According to HSE06@PBE, tetragonal AsB2Sb (space group No. 115) has a calculated band gap of 1.38 eV.

At the DFT (LDA) level, orthorhombic NbSi2Zr (space group No. 47) shows an enthalpy of formation of -0.49 eV per atom.

According to GLLB-SC, monoclinic Al8AsP7 (space group No. 8) (-1% (010) biaxial strain) has a harmonic mean of the directional hole effective masses of 0.364 m_e.

According to DFT (PBE), a sheet of GaTe (remark: without LO-TO splitting) has a highest phonon wavenumber at q = 0 (without LO–TO splitting) of 276 cm⁻¹.

At the DFT (PBE) level, Ge3Si (space group P3m1) shows an a-axis length of 4.008 Å, a c of 13.17 Å, a theoretical density of 4.459 g/cc and an avg. NN distance r_NN of 2.450 Å.

According to PET-OMAD-S (machine-learned potential), hexagonal BiLi6P (space group No. 187) (-0.75% (0001) biaxial strain) (remark: without LO-TO splitting) has a highest phonon wavenumber at q = 0 (without LO–TO splitting) of 477 cm⁻¹.

At the DFT (PBEsol) level, rhombohedral N7V6W (space group No. 148) shows an enthalpy of formation of -1.03 eV per atom.

At the revPBE level, cubic CNdRh3 (space group No. 221) (-0.75% (001) biaxial strain) shows an average volume per atom of 15.2 Å^3/atom.